{"compound": "trigonal Ge2Sc2Te5", "space_group": "P-3m1", "system": "P-3m1 order with 0% unlike pairs", "method": "optB88-vdW", "remark": "doubtful: it includes the strain energy of another functional's geometry", "ΔE relative to the P-3m1 ordered structure (29% unlike pairs) [meV/atom]": 80.23}